DFT results

Compound; Space group; System; Functional; Result
Zn3In2Te2; R-3m; -; DFT-HSE06; electronic density of states near the Fermi level (within about 0.2 eV) 0.390 states/eV per atom
AgTiZr; I4mm, no. 107; [100] axis strained uniaxially by +1%; DFT-PBEsol; "electronic density of states near the Fermi level (within about 0.2 eV) 0.693 states/eV per atom; Fermi-surface average of v_F 3.274 10⁵ m/s; energy relative to the unstrained structure 0.467 meV atom⁻¹; uniaxial tensile stress (negative in compression) 0.984 GPa"
MnP-type WP; Pnma, no. 62; -; SCAN+rVV10; electronic density of states near the Fermi level (within about 0.2 eV) 0.333 states/eV per atom
CuNi2Ru; P-6m2, no. 187; -; MN12-L; "electronic density of states near the Fermi level (within about 0.2 eV) 0.876 states/eV per atom; Fermi-surface average of v_F 3.862 10⁵ m/s"
Pt2NbSe4Te2; C2/m, no. 12; cell parameters taken from VPt2Se4Te2; rev-vdW-DF2; electronic density of states near the Fermi level (within about 0.2 eV) 0.816 states/eV per atom
Pd2Au2Zn; I4/mmm; -; AM05; electronic density of states near the Fermi level (within about 0.2 eV) 0.253 states/eV per atom
GaAuLaSr; F-43m, no. 216; cell parameters taken from CaLaAuGa; DFT-r2SCAN; "electronic density of states near the Fermi level (within about 0.2 eV) 0.643 states/eV per atom; Fermi-surface average of v_F 4.938 10⁵ m/s"
PtIn2; Fm-3m; +2.4% biaxial strain in the (111) plane; DFT-HSE06; "electronic density of states near the Fermi level (within about 0.2 eV) 0.336 states/eV per atom; Fermi-surface average of v_F 12.89 10⁵ m/s; average in-plane stress (tensile positive) 3.659 GPa"